With RPBE//rev-vdW-DF2, we obtain for the elementary step Ir(CH₂CCH₂)* + * → Ir* + CH₂CCH₂* on Ir(111) (remark: this method puts whole depositions too far uphill) a reaction energy (each species adsorbed separately) of 0.26 eV.
With optB88-vdW//rev-vdW-DF2, we obtain for the reaction SiHBr* → SiBr* + H* on Si/Ti-terminated C54-TiSi2(131) (axes a < b < c) (remark: not checked against measurements) a reaction energy (each species adsorbed separately) of 0.66 eV.
Calculations on SiBrI₃(ads) → SiBrI₂(ads) + I(ads) on Si-terminated Mo₃Si(110) with RPBE//rev-vdW-DF2 (remark: not checked against measurements) yield a reaction energy (each species adsorbed separately) of -0.65 eV.
With ωB97M-V//r2SCAN+rVV10, we obtain for the reaction Mo(CO)6 → Mo(CO)5* + CO at a full inhibitor layer of benzenethiol (bound by PhSH + NH2* → C6H5S* + NH3; 3.4 per nm²), less one molecule per cell, on amorphous Si₃N₄ film surface with NH₂ and NH site densities of 4.3 and 4.3 nm⁻², respectively (1.16 nm² supercell) (remark: not checked against measurements; its edge-sharing tetrahedra may be unusually reactive; one patch of a glass that a learned potential made; the slab has a lower form) a reaction energy (from the separated reactants to the adsorbed products) of 0.02 eV and a reaction energy (from the separated reactants to the separated products) of 0.13 eV.
With optB88-vdW//rev-vdW-DF2, we obtain for the reaction Ru(PhEt)(chd)* + O* → Ru(cyclo[C(CHCH3)CHCHCHCHCH])(chd)* + OH* on Ru(10-11) (PhEt: ethylbenzene, chd: 1,3-cyclohexadiene) (remark: this method puts whole depositions too far uphill) a reaction energy (each species adsorbed separately) of -2.73 eV.
Calculations on the reaction Cl* + H* → HCl(g) (recombinative desorption) at the two atoms of one dimer (Ge-Cl and Ge-H) on otherwise H-covered Si(001)-2×1, with its top three layers of Ge (2.36 nm² surface cell) with rev-vdW-DF2//r2SCAN+rVV10 (remark: not checked against measurements) yield a reaction energy (to the separated products) of 1.70 eV, a reaction energy (to the adsorbed products, before desorption) of 1.44 eV and a desorption energy of the gaseous product of 0.26 eV.
With optB88-vdW//rev-vdW-DF2, we obtain for SiH₃Cl(ads) → SiH₃(ads) + Cl(ads) on NiSi(010) (Ni/Si termination, b < a < c) (remark: not checked against measurements; a pose with a barely broken bond is lower) a reaction energy (each species adsorbed separately) of -0.55 eV.
With optB88-vdW//rev-vdW-DF2, we obtain for CH₂CN(ads) → CHCN(ads) + H(ads) on the Mo(110) surface (remark: not checked against measurements) a reaction energy (each species adsorbed separately) of -0.18 eV.
With optB88-vdW//rev-vdW-DF2, we obtain for the reaction Al(CH3)(Cp)* → Al(Cp)* + CH3* on Al/Sc-terminated Al3Sc(111) (remark: this method puts whole depositions too far uphill) a reaction energy (each species adsorbed separately) of 0.04 eV.
With HSE06-D3(BJ)//r2SCAN+rVV10, we obtain for the reaction MoCl5 → MoCl4* + Cl* at a full inhibitor layer of (dimethylamino)trimethylsilane (bound by SiMe3(NMe2) + H* → SiC3H9* + C2H7N; 3.9 per nm²), less one molecule per cell, on non-crystalline Ta₂O₅ with 4.7 surface OH groups per square nanometer (1.27 nm² supercell) (remark: not checked against measurements; a product has no bond to the surface, and might desorb; one patch of a glass that a learned potential made; the slab has a lower form) a reaction energy (from the separated reactants to the adsorbed products) of -1.34 eV.
Calculations on the reaction O-H* + TiCl4 → O-TiCl3* + HCl on methylated amorphous SiO₂ with 2.8 × 10¹⁴ Si-CH₃/cm² and 1.4 × 10¹⁴ OH/cm² (SiOCH model) (1.45 nm² supercell) with rev-vdW-DF2//r2SCAN+rVV10 (remark: not checked against measurements; one patch of a glass that a learned potential made; the slab may have a lower form) yield a reaction energy (from the separated reactants to the adsorbed products) of -0.49 eV, a reaction energy (from the separated reactants to the separated products) of -0.18 eV and a desorption energy of the gaseous product of 0.31 eV.
Calculations on the reaction SiH3(g) + H* → SiH4(g) (abstraction by a radical) at a surface Si atom at a step's edge on H-covered Si(001)-2×1 with unrebonded SB steps (4.73 nm² cell) with RPBE//r2SCAN+rVV10 (remark: not checked against measurements) yield a reaction energy (from the separated reactants to the separated products) of -0.57 eV, a reaction energy (from the separated reactants to the adsorbed products, before desorption) of -0.36 eV and a desorption energy of the gaseous product of -0.21 eV.
Calculations on the etch step *WF3 + *F → WF4(g) (the W is an adatom, and takes F from the terrace) on W(110) with its terrace covered by 0.9 F per nm² (1.13 nm² surface cell) with r2SCAN+rVV10 (remark: not checked against measurements; a structure isn't fully relaxed) yield a reaction energy (to the separated products) of 5.16 eV and a desorption energy of the gaseous product of 4.84 eV.
Calculations on the reaction O-H* + Hf(OtBu)4 → O-Hf(OtBu)3* + tBuOH (Hf(OtBu)4 = tetrakis(tert-butoxo)hafnium) on non-crystalline Al₂O₃ with 7.2 surface OH groups per square nanometer (2.22 nm² supercell) with ωB97M-V//r2SCAN+rVV10 (remark: not checked against measurements; one patch of a glass that a learned potential made; other bonds change too; the slab has a lower form) yield a reaction energy (from the separated reactants to the adsorbed products) of -2.57 eV, a reaction energy (from the separated reactants to the separated products) of -1.72 eV and a desorption energy of the gaseous product of 0.86 eV.
Calculations on CH₃C(N)N(ads) → CH₃CN(ads) + N(ads) on the Co(0001) surface with optB88-vdW//rev-vdW-DF2 (remark: not checked against measurements) yield a reaction energy (each species adsorbed separately) of -0.33 eV.
With rev-vdW-DF2, we obtain for the reaction SiFI2* → SiFI* + I* on Co/Si-terminated CoSi(100) (remark: not checked against measurements) a reaction energy (each species adsorbed separately) of 0.05 eV.